Calculated properties

formula & space group & case & method & remark & result \\
\hline
corundum (Al₂O₃) & - & complex formed by a Hf-for-Al substitution and a Hf-for-Al substitution, charge -1, spin 1/2, about Ci symmetry, nucleus: Al with 6 O at 1.74 to 2.05 Å, 3.34 Å from the atom with the most spin, mean of 2 alike & PBEsol on HSE06 geometries & - & quadrupole coupling eQVzz/h of ²⁷Al -9.66 MHz; net spin on the atom (in its Voronoi cell) 0.004 electrons \\
wurtzite AlN & - & complex formed by a H interstitial defect and a Ga-for-Al substitution, charge 0, spin 1/2, about Cs symmetry, nucleus: Al with 4 N at 1.90 to 1.92 Å and 1 H at 1.97 Å, 1.97 Å from the atom with the most spin, mean of 2 alike & DD-PBE0 on HSE06 geometries & this charge is never the stable one & quadrupole coupling eQVzz/h of ²⁷Al 2.20 MHz; net spin on the atom (in its Voronoi cell) 0.004 electrons \\
cubic Y₂O₃ & Ia-3 & complex formed by an Al-for-Y substitution and an Al-for-Y substitution, charge -1, spin 1/2, on the Y site with 6 O at a mean 2.28 Å and the Y site with 6 O at a mean 2.28 Å, about C1 symmetry, nucleus: Al with 4 O at 1.82 to 1.86 Å, part of the defect, 3.26 Å from the atom with the most spin & DD-PBE0 on HSE06 geometries & - & quadrupole coupling eQVzz/h of ²⁷Al 14.1 MHz; net spin on the atom (in its Voronoi cell) 0.006 electrons \\
rutile SnO₂ & - & complex formed by a F-for-O substitution and an Al-for-Sn substitution, charge +1, spin 1/2, about Cs symmetry, nucleus: Al with 5 O at 1.85 to 2.04 Å, part of the defect, 2.04 Å from the atom with the most spin & hybrid DFT (HSE06) & - & quadrupole coupling eQVzz/h of ²⁷Al 8.04 MHz; field-gradient asymmetry η 0.23; net spin on the atom (in its Voronoi cell) -0.009 electrons; net s spin on the atom (in its PAW sphere) -0.002 electrons; net p spin on the atom (in its PAW sphere) -0.004 electrons; net d spin on the atom (in its PAW sphere) -0.002 electrons \\
low quartz (SiO₂) & - & complex formed by a Sn-for-Si substitution and an Al-for-Si substitution, charge +1, spin 1, about C1 symmetry, nucleus: Al with 4 O at 1.67 to 1.81 Å, part of the defect, 1.81 Å from the atom with the most spin & DD-PBE0 on HSE06 geometries & HSE06, which gave the structure, may spread the hole too far & quadrupole coupling eQVzz/h of ²⁷Al -17.1 MHz; net spin on the atom (in its Voronoi cell) -0.015 electrons \\
HfZrO₄ & Pc & complex formed by a H interstitial defect and an Al-for-Zr substitution, polar orthorhombic phase, Hf and Zr in alternate (001) planes, charge +1, spin 1/2, about C1 symmetry, nucleus: Al with 5 O at 1.85 to 1.97 Å and 1 H at 2.13 Å, part of the defect, 2.52 Å from the atom with the most spin & PBEsol on HSE06 geometries & a lower, rearranged state exists & quadrupole coupling eQVzz/h of ²⁷Al 5.26 MHz; net spin on the atom (in its Voronoi cell) 0.000 electrons \\
monoclinic HfO₂ & P2₁/c & complex formed by a Si-for-Hf substitution and an Al-for-Hf substitution, charge 0, spin 1/2, about C1 symmetry, nucleus: Al with 6 O at 1.86 to 2.01 Å, part of the defect, 4.95 Å from the atom with the most spin & r²SCAN on HSE06 geometries & a lower, rearranged state exists & quadrupole coupling eQVzz/h of ²⁷Al 5.66 MHz; net spin on the atom (in its Voronoi cell) 0.000 electrons \\
tetragonal ZrSiO₄ & I4₁/amd & complex formed by a N-for-O substitution and an Al-for-Si substitution, charge +3, spin 1/2, about C1 symmetry, nucleus: Al with 4 O at 1.70 to 1.81 Å, part of the defect, 2.94 Å from the atom with the most spin & DD-PBE0 on HSE06 geometries & - & quadrupole coupling eQVzz/h of ²⁷Al -13.4 MHz; net spin on the atom (in its Voronoi cell) 0.000 electrons \\